When Mg4Ta2Ni3Pd3 [P4/mmm] (on the lattice of Mg4Ta2Pd3Pt3) is calculated with PBEsol, the electronic density of states near the Fermi level (within about 0.4 eV) is 0.592 states/eV per atom.